Computed values

Calculations on the ZrTiSn2(100) surface [Pmn21] (d_slab = 8.5 Å) with DFT (r2SCAN) yield a work function of 3.92 eV. With vdW-DF-cx, we obtain for the neutral I self-interstitial (I_{i}) in MgI2O6 [P3] (supercell of 27 atoms) a calculated width of the largest electronic gap close to E_F of 0.645 eV and a calculated E_gap (HOMO-LUMO) of 0.000 eV.